freestanding ZrO₂ membrane with (101) faces and 8 cation layers, derived from the polar oIII polymorph (Pca2_1), polar along c, each face carrying 2 × 2 F in place of 2 O per 37 Å² / one-shot HSE06 on r2SCAN+rVV10 orbitals and geometries (remark: not checked against measurements; it may have no barrier to the lower form; only metastable; the k-mesh can miss a band edge) / ionisation energy of the positively polarised face 8.14 eV / ionisation energy at the polarisation's negative face 10.60 eV / electron affinity E_vac − EC on the side with positive bound polarization charge 3.39 eV / depth of the conduction band minimum below the vacuum level of the negative polar face 5.85 eV / theoretical Eg (counting any surface states) 4.75 eV
a free-standing (001) film of 6 cation layers cut from monoclinic (P21/c) Hf0.5Zr0.5O2, Hf and Zr in alternate planes, with 3 H2O taken up on each face per 27 Å² cell / HSE06 on r2SCAN+rVV10 geometries (remark: this method missed its lab check; some molecules are loosely bound and turn easily; sensitive to the arrangement of H; the k-mesh can miss a band edge) / ionization energy from the bulk VBM at the surface with the higher vacuum level 6.66 eV / bulk-referenced IP of the surface with the lower vacuum energy 6.42 eV
freestanding HfO₂ membrane with (010) faces and 4 cation layers, derived from the polar oIII polymorph (Pca2_1), bare slab, in-plane cell relaxed, areas taken before relaxation, polar axis [001] / r2SCAN+rVV10 (remark: the same calculation in HSE06 missed its lab check; the k-mesh can miss a band edge) / E_vac − E_VBM(bulk) averaged over both surfaces 7.99 eV
unsupported MgO(100) film (NaCl structure, Fm-3m, 8 cation layers), under +2% biaxial strain, clean surfaces / r2SCAN+rVV10 (remark: the same calculation in HSE06 missed its lab check; the k-mesh can miss a band edge) / E_vac − E_VBM(bulk) averaged over both surfaces 5.45 eV